Simulation summary

When Al6CoFeMn4 (Amm2) is calculated with r²SCAN (remark: doubtful), the magnetization M is 0.94 μ_B/atom.